First-principles data

compound  space group  method  remark  ΔHf [eV/atom]  lab value
Hf2S2SeTe  Pm  r2SCAN  doubtful: it includes the strain energy of another functional's geometry  -1.54  -
palladium ditelluride  Pa-3  r2SCAN+D3(BJ)+SOC  doubtful: it includes the strain energy of another functional's geometry  -0.29  PdTe2 (P-3m1): formation enthalpy = -75.75 kJ/mol, or -0.2617 eV/atom (298.15 K, solution calorimetry)
Cu2NiO4  Imma  r2SCAN  doubtful: it includes the strain energy of another functional's geometry  -0.82  -
HfZrCN  R3m  PBE  doubtful: it includes the strain energy of another functional's geometry  -1.45  -